formula & symmetry & functional & result \\
\hline
SrYSi$_4$N$_7$ & P6$_3$mc, #186 & hybrid DFT (HSE06) & energy of formation -1.35 eV/atom \\
M-type GdTaO$_4$ & C2/c, #15 & DFT (r2SCAN) & density 8.81 g/cm³; energy above competing phases -58 meV/atom; cohesive energy 7.40 eV/atom \\